Within DSH, Rh substituting for Si in orthorhombic BeSiN2 in Pna21 (1 in 8) is found to have a calculated energy separation between the highest filled and lowest empty states of 2.971 eV, a net spin magnetic moment per cell of 1 μB and a highest spin moment of any atom of 0.500 μB.
Within B1WC, Ge-site Cr in thortveitite-type indium digermanate in C2/m (1 of 8 replaced) is found to have a calculated energy separation between the highest filled and lowest empty states of 2.347 eV, a net spin magnetic moment per cell of 2 μB and a highest spin moment of any atom of 1.873 μB.
MgCd3Sn2O6 in Pm was studied in rVV10 (remark: doubtful: it relaxed to a cell whose proportions differ from the given one's by over 8%), where its calculated energy separation between the highest filled and lowest empty states equals 0.153 eV.
Si-site Sn in BeHfSi in P63/mmc (1 of 24 replaced) was studied in HSE06, where its calculated energy separation between the highest filled and lowest empty states equals 0.000 eV.
LiSnAs in R-3m was studied in vdW-DF-cx, where its calculated energy separation between the highest filled and lowest empty states equals 0.000 eV.
Within LDA, a neutral vacant Ge site in YScGe2O7 in C2 (33-atom supercell) is found to have a calculated energy separation between the highest filled and lowest empty states of 0.000 eV.
Within r²SCAN, Pb-site Zn in pyrite-type lead(IV) oxide (25% Zn doping) is found to have a calculated energy separation between the highest filled and lowest empty states of 0.000 eV.
Within DSH, Al-site Au (site 3 of 3) in aluminium tetraoxycarbide in Cmc21 (1 of 24 replaced) is found to have a calculated energy separation between the highest filled and lowest empty states of 3.252 eV.